Calculated properties

Q: What does HSE06 on r2SCAN geometries give for an O atom (bonded to 1 Ga and 2 Zn; 3.02 Å from the defect) at an O vacancy (charge +2; the missing O was bonded to 1 Ga and 3 Zn; nearest metals Zn at 1.8 Å, Zn at 2.1 Å, Zn at 2.3 Å, Ga at 2.5 Å and Zn at 3.2 Å) in amorphous ternary oxide containing gallium and zinc in a mole ratio of 1 to 5 (remark: such values missed their lab check; a learned potential made the glass)?
A: The quadrupole coupling C_Q of ¹⁷O is 4.80 MHz.

Task: estimate the rev-vdW-DF2 result for the transition state for diffusion of O into the Ni-terminated δ-Ni2Si(100) surface (axes b < a < c, 1.9 O atoms/nm², between its most stable site up to 2.15 Å deep and that 2.15 to 4.3 Å deep).
Answer: height of O above the clean surface's top atoms -3.53 Å, distance from O to the nearest Si 1.65 Å, distance from O to the nearest Ni 1.89 Å and Bader charge of O -1.33 e

Task: estimate the DD-r2SCAN result for a defect pair of a titanium dopant on a hafnium site and an yttrium dopant on a hafnium site (TiHf–YHf) in monoclinic hafnia (P21/c, No. 14) (in its lowest form at each charge) (remark: the pair may not be bound; not checked against measurements).
Answer: transition level above valence band (-1/-2) 4.43 eV, pressure coefficient of the transition level's height above the valence band (-1/-2) 26 meV/GPa and pressure coefficient of the transition level's depth below the conduction band (-1/-2) -18 meV/GPa

Q: What does PBE0-D3(BJ)//ωB97X-D3(BJ) give for the gas-phase insertion WO2Cl2 + GeH2 → WO2(GeH2Cl)Cl (remark: the same calculation in ωB97M-V missed its lab check on activation energies)?
A: The transition-state enthalpy at 298 K (relative to the separated reactants, singlet path, step 2 of 2) is -136.7 kJ/mol.

Q: What does CCSD(T)//ωB97X-D3(BJ) give for the gas-phase silylation reaction Ti(CH3)Cl3 + SiHCl3 → Ti(SiCl3)Cl3 + CH4 (remark: not checked against measurements; its basis overbinds saddles with such heavy atoms, so the barrier is probably too low)?
A: The activation enthalpy at 298 K (from separated reactants, singlet path) is 117.9 kJ/mol.

Q: What does r2SCAN+rVV10 give for the reaction O-AlCl2* + H2O → O-AlCl(OH)* + HCl (co-reactant's ligand exchange; following O-H* + AlCl3 → O-AlCl2* + HCl; the grafted Al is bonded to one O and one OH of the surface) on hydroxylated hexagonal La2O3(0001) (10.0 OH nm⁻²) (1.20 nm² cell) (remark: other bonds change too; the saddle covers only part of the step; the saddle may be that of another motion)?
A: The zero-point correction to the activation barrier (from the adsorbed state) is -0.12 eV and the zero-point correction to the transition-state energy (relative to the separated reactants) is -0.03 eV.

Q: What does RPBE//rev-vdW-DF2 give for the reaction Cu(P(CH3)3)Cp(g) + 1/2 CH3CH(CH3)OH(g) → Cu(s) + CpH(g) + P(CH3)3(g) + 1/2 CH3C(CH3)O(g) (remark: this method missed its lab check, putting depositions too far uphill)?
A: The electronic reaction energy is -0.07 eV, the reaction free energy with each gas at 1 bar (200 °C) is -0.85 eV, the reaction free energy with each gas at 1 bar (300 °C) is -0.99 eV and the reaction free energy with each gas at 1 bar (400 °C) is -1.12 eV.

Task: estimate the harmonic transition-state theory on rev-vdW-DF2 result for N2O(ads) → N2(ads) + O(ads) on acetylacetonate-covered Ru(0001) (2.5 ligands/nm²) (1.59 nm² cell, acac: acetylacetonate) (remark: this method missed its lab check on clean surfaces' barriers).
Answer: log10 of the forward rate constant in s⁻¹ (200 °C) 12.1, log10 of the forward rate constant in s⁻¹ (300 °C) 12.4, log10 of the forward rate constant in s⁻¹ (400 °C) 12.5, log10 of the backward rate constant in s⁻¹ (300 °C, per site at unit coverages) -11.2 and log10 of the reaction probability per collision from the gas (300 °C, if the layer doesn't block it) 0.0

Q: What does HSE06 on r2SCAN+rVV10 geometries give for tetragonal (P42/nmc) Hf0.5Zr0.5O2 with S on 6.25% of the anion sites (stress-free, one quasi-random Hf16Zr16O60S4 cell) (remark: the same calculation in r2SCAN+rVV10 missed its lab check; the tetragonal cell is distorted, and is tetragonal only on average)?
A: The energy relative to the polar Pca21 phase is 40.2 meV per formula unit.

Task: estimate the PBEsol on HSE06 geometries result for a defect pair of a lanthanum dopant on a zirconium site and a scandium dopant on a hafnium site (LaZr–ScHf) in ordered Hf0.5Zr0.5O2 (Pc, No. 7) (polar orthorhombic phase, Hf and Zr in alternate (001) planes, charge -1, spin 1/2, about C1 symmetry, nucleus: O with 2 Zr at 2.04 to 2.17 Å and 1 Hf at 2.14 Å, 4.64 Å from the atom with the most spin) (remark: this charge is never the stable one).
Answer: isotropic ¹⁷O hyperfine coupling a -1.67 MHz, axial ¹⁷O hyperfine coupling b (A∥ = a + 2b) -4.79 MHz, quadrupole coupling eQVzz/h of ¹⁷O 0.88 MHz and net spin on the atom (in its Voronoi cell) 0.030 electrons

Q: What does a mean-field microkinetic model on rev-vdW-DF2 (worse than guessing on published processes) give for (211)-oriented Ir coated with Ir by thermal ALD (CpIr(C4H6), then O3, then H2) (doses: 10 Pa for 2 s then 100 Pa for 10 s then 100 Pa for 10 s, with 5 s purges) (remark: this model missed its lab check; every site acts as a step edge in the model; the precursor already loosens a ligand as it lands; the model has no sink for the precursor's carbon, so any that stays limits growth; no sign that the precursor is stable; the precursor may go on decomposing, so the real window may end far lower; the film may be impure; by-products leave only because the model's crowding weakens their binding; near this end, the outcome rests on a by-product's vapour pressure, which is very unsure; near this end, etching may be this functional's error)?
A: The highest temperature of the ALD window (scanned from 50 to 400 °C) is 375 °C.

Task: estimate the DFT-HSE06 result for Sr on Ga's site in wurtzite GaN (P63mc) (charge 0, spin 1/2, about Cs symmetry, nucleus: Ga with 4 N at 1.94 to 2.00 Å, 4.94 Å from the atom with the most spin).
Answer: quadrupole coupling eQVzz/h of ⁶⁹Ga 10.1 MHz, field-gradient asymmetry η 0.20 and net spin on the atom (in its Voronoi cell) 0.000 electrons

Task: estimate the HSE06-D3//r2SCAN+rVV10 result for HBr adsorbed on bare monoclinic WO3(001) (coverage 0.92 per nm², reacted: split into Br (on W) and H (on O), 1 Br-H bond opened) (remark: not checked against measurements; other products may be lower).
Answer: reactive adsorption energy from the gas (negative if exothermic) -0.46 eV

Q: What does harmonic transition-state theory on optB88-vdW//rev-vdW-DF2 give for the reaction EtCpH* → (EtCp)* + H* on Ni/Si-terminated NiSi(111) precovered with 1.9 (EtCp) per nm² (1.54 nm² cell, EtCpH: 1-ethylcyclopentadiene) (remark: the same calculation in rev-vdW-DF2 missed its lab check on clean surfaces' barriers; any barrier to entering the layer is left out)?
A: The log10 of the reaction probability per collision from the gas (300 °C, if the layer doesn't block it) is 0.0.

Q: What does r2SCAN+rVV10 give for polar orthorhombic HfO2 (space group 29) with cation-site Sc at 6.25% and compensating O vacancies on 1.56% of the O sublattice ((111) film at +2% biaxial strain, one quasi-random Hf30Sc2O63 cell, lowest unconstrained path found for polarization reversal in 32 formula units)?
A: The volume per cation site (at the transition state) is 33.75 Å³ and the theoretical band gap (at the transition state) is 4.24 eV.

Q: What does HISS give for the C_2O≡Si• center near the SiO2/3C-SiC(001) interface (0.8 Å into the 3C-SiC from interface 1, total charge +1, reaction: Si-H + H on an anion → bare Si + H2) (remark: one path at one site in one model; the same calculation in HSE06 missed its lab check)?
A: The energy of the initial state relative to the neutral dangling bond alone, H2 in the gas and a hole at the valence edge of 3C-SiC is -2.35 eV and the energy of the final state relative to the neutral dangling bond alone, H2 in the gas and a hole at the valence edge of 3C-SiC is -1.97 eV.